First-principles data

Zn3TeS2 [Fdd2] / phonons at Γ and the response to a field (r²SCAN+rVV10) / static permittivity entered in the AMSET transport calculation 9.4 / effective phonon energy for polar optical scattering 37 meV
LaY3Sc4O12 [Pm] / DFT-r2SCAN / D_calc 5.15 g/cc / ΔE vs. competing phases 20 meV per atom / E_coh 7.16 eV/atom
Ta4BeAl [P4/mcc], (211) slab / DFT-r2SCAN / workfunction 4.5 eV
CdSc2O4 [Fd-3m] / PBEsol, with HSE06's band energies / percentage of n-type resistivity due to acoustic-phonon scattering, rounded to the nearest 5% 0.00 % / τm (electrons) 44 fs / electron mobility μe along the most favorable axis, from full electron–phonon matrix elements 190 cm²/Vs / abs(S) at ne = 10¹⁸ cm⁻³ (same model) 320 μV/K / m*_DOS (electrons, HSE06 bands) 0.39 m_0 / n-type weighted mobility μn(md*/m0)^(3/2) 47 cm²/Vs
NaP2 [C2/m] / DFT-HSE06 / computed band gap 1.4 eV
Na2In2GeSe6 [Cc] / DFT-r2SCAN / high-frequency relative permittivity 5.28
Cu2CdSnTe2Se2 [Fmm2] / Boltzmann equation in r²SCAN+rVV10 (remark: without scattering by electrons) / ratio of κL in the most conductive direction to that in the least conductive at 300 K (Boltzmann transport, r²SCAN) 1.29 / r2SCAN BTE phonon thermal conductivity κph in the direction of poorest heat conduction at 300 K 3.46 W m-1 K-1 / r²SCAN+rVV10 κl,avg at T = 300 K 4.02 W m-1 K-1
Mg3Pt5 [Cmmm] / anisotropic Eliashberg theory in r²SCAN / anisotropic Eliashberg Tc (r2SCAN) 0.0 K